DFT results

monoclinic Gd2Mn2C3 (space group C2/m, #12); r²SCAN+DMFT at 600 K with a fixed double counting (remark: with mostly assumed scattering); S²σ (paramagnetic, DMFT, T = 600 K): 0.1 μW/(cm K²); paramagnetic-state electron thermal conductivity at 600 K from dynamical mean-field theory: 14.2 W m⁻¹ K⁻¹
Zn2NiTa2O8 (space group C2/c); r²SCAN+U; theoretical bandgap: 3.6 eV